B at the Σ9 (114)[1-10] symmetric tilt grain boundary in fcc Rh, one solute atom per 1.23 nm²
functional: RPBE
remark: only its sign in r2SCAN was checked against measurements; the fracture surfaces are metastable
solute-induced change in the work of separation per solute atom in the Rice-Wang model, lowest-energy site on either fracture surface (negative = embrittling): -0.48 eV

In-Ga-Zn oxide (amorphous, 2:1:3 metal atomic ratio), In atom (bonded to 6 O; 3.31 Å from the defect) at an O vacancy holding one H (charge +1; as H on metal; the missing O was bonded to 2 In and 1 Zn; nearest metals Zn at 1.8 Å, In at 2.0 Å, In at 2.3 Å, In at 3.3 Å and Zn at 3.5 Å)
functional: HSE06 on r2SCAN geometries
remark: such values missed their lab check, which had only other elements; a learned potential made the glass
¹¹⁵In quadrupole coupling C_Q (eQV_zz/h): -224 MHz

aqueous cleavage of the Si-Ge bond of Si(OSiH3)3-GeH3 (a cluster model of SiGe under its native oxide) by water, pure water, 3 explicit water molecules added, via the associative pathway
functional: LC-ωPBE-D3(BJ)/SMD//B3LYP-D4
remark: this method missed its lab check; in ωB97M-V/SMD it lies below a neighboring minimum, so is no barrier from that side
G(TS3, H transfer) − G(isolated reactants) at 25 °C: 59.3 kJ/mol

Si, N interstitial defect, q = +1, C2v
functional: r2SCAN
shortest N–Si bond length at the defect (64-site supercell, single k-point): 1.695 angstrom
total spin magnetic moment: 0 Bohr magnetons

scandium-doped wurtzite AlN (16.7% of cation sites), (0001) film, +2% biaxial strain, one Al₄₀Sc₈N₄₈ SQS, lowest-barrier unconstrained switching path found, 48 f.u.
functional: r2SCAN+rVV10
transition-state cell volume normalised by the number of cation sites: 22.38 Å3
c/a at the transition state: 1.515
computed band-gap energy (at the transition state): 3.38 eV

single interstitial Sn atom in a-InGaZnO₄, charge q = +4, average of all cells
functional: HSE06 on r2SCAN geometries
remark: not checked against measurements; a learned potential made the glass; a lower path may be missing
barrier for 10 Å migration out of its deepest site: 3.82 eV

amorphous InGaZnO₄, In atom (bonded to 5 O; 3.88 Å from the defect) at interstitial H (charge -1; as H on metal; nearest metals Ga at 1.6 Å, Zn at 1.8 Å, Ga at 2.9 Å, In at 3.0 Å and Ga at 3.2 Å)
functional: r2SCAN
remark: such values missed their lab check, which had only other elements; a learned potential made the glass; usually not the lowest form at this charge
¹¹⁵In quadrupole coupling C_Q (eQV_zz/h): 267 MHz
quadrupole asymmetry parameter η: 0.68

gas-phase reaction Ti(NMe2)3(OiPr) → TiH(NMe2)3 + Me2CO
functional: PBE0-D3(BJ)
remark: not checked against measurements
enthalpy change of the reaction at 298 K: 215.4 kJ/mol
reaction entropy at 298 K and 1 bar: 170 J/(mol K)

protonolysis reaction NbI₅(g) + HCOOH(g) → Nb(HCOO)I₄(g) + HI(g)
functional: transition-state theory with Eckart tunneling on r2SCAN-D4//ωB97X-D3(BJ)
remark: the same calculation in ωB97M-V missed its lab check on rates; overstated, as the saddle lies below the reactants; another path may be far faster
log₁₀ of the rate coefficient in cm³ molecule⁻¹ s⁻¹ at 100 °C in the high-pressure limit: -14.5
log₁₀ of the rate coefficient in cm³ molecule⁻¹ s⁻¹ at 200 °C in the high-pressure limit: -14.5
log₁₀ of the rate coefficient in cm³ molecule⁻¹ s⁻¹ at 300 °C in the high-pressure limit: -14.4
log₁₀ of the rate coefficient in cm³ molecule⁻¹ s⁻¹ at 400 °C in the high-pressure limit: -14.3

RuF₂ adsorbate on Ru(0001)
functional: RPBE//rev-vdW-DF2
remark: the same calculation in rev-vdW-DF2 missed its lab check
formation energy referenced to solid Ru and gas-phase HF and H₂: 0.59 eV

the aqueous equilibrium [WOF3(OH)(H2O)] + HF ⇌ [WOF4(H2O)] + H2O
functional: ωB97M-V/SMD//B3LYP-D4 with no outer waters
remark: not checked against measurements, and ωB97M-V/SMD's mean absolute error on binding constants is 8.1 log units
base-10 logarithm of the equilibrium constant at 25 °C: 1.9
ΔrG⦵(25 °C): -11.0 kJ/mol

the gas-phase dissociative ionization e⁻ + C2F3Cl → CFCl⁺ + CF2 + 2 e⁻, parent molecule: chlorotrifluoroethylene
functional: B2GP-PLYP-D3(BJ)//ωB97X-D3(BJ)
remark: this method's mean absolute error is over its lab check's limit
0 K thermochemical limit for the reaction: 13.60 eV